Simulation summary

C<sub>4</sub>H<sub>8</sub>N<sub>10</sub>S<sub>8</sub> [No. 2] | vdW-DF2 (remark: doubtful) | hole effective mass (harmonic mean over directions) 3.442 m₀
Ag<sub>2</sub>MgGeSe<sub>3</sub>Te [No. 8] | PET-OMat-S (machine-learned potential) | G<sub>H</sub> 13.43 GPa | E<sub>Hill</sub> 36.44 GPa | Poisson's ratio (Hill) 0.357 | longitudinal sound speed in the polycrystalline material 3.475 km/s | polycrystalline shear wave velocity 1.639 km/s | Θ<sub>D</sub> (elastic) 180.6 K
Hf<sub>2</sub>CoNiSi<sub>2</sub>Ge<sub>2</sub> [No. 6], ordered Pm structure with 50% unlike-atom pairs | PBEsol | DOS within ~0.4 eV of E<sub>F</sub> 0.385 states/eV per atom | energy relative to the Pm ordering with 75% unlike pairs 2.506 meV/atom
W<sub>3</sub>Pd<sub>2</sub> [No. 139] | PBEsol+SOC | formation energy from the elements 0.10 eV per atom
Sn<sub>2</sub>Te<sub>3</sub> [No. 1] | r²SCAN | mean atomic volume 34.5 Å^3/atom
Sc<sub>2</sub>AsSb [No. 227] | HSE06 (remark: doubtful: it includes the strain energy of another functional's geometry) | relative energy vs. P4/mmm ordering -47.58 meV/atom
ZrNi2In5 [I4/mmm], +1% biaxial strain in the (001) plane | r²SCAN | a-axis length 4.385 Å | lattice constant c 15.75 Å | ρ 8.582 g/cm^3 | mean nearest-neighbor separation 2.740 Å | d<sub>min</sub>(In–first shell) 2.620 Å | distance from In to its farthest first-shell neighbor 3.212 Å
Ba3Lu2Se6 [I4/mmm] | DD-PBE0 | calculated lowest direct bandgap 2.133 eV
TlCuF<sub>3</sub> [No. 221] | sX-LDA | net magnetic moment μ 0.20 μ_B/atom
Rb2MnH4 [#139], in the Rb2MgH4 lattice | PBEsol+SOC | net magnetic moment μ 0.68 μ_B/atom
PSF<sub>3</sub> [No. 31], under 8 GPa pressure | rev-vdW-DF2 | mean atomic volume 13.6 Å^3/atom
NaLi2Ba3SbBi2 [Imm2] | PBEsol | ρ 5.518 g/cm^3 | mean nearest-neighbor separation 3.230 Å | a-axis length 10.02 Å | unit-cell parameter b 14.46 Å | lattice constant c 8.213 Å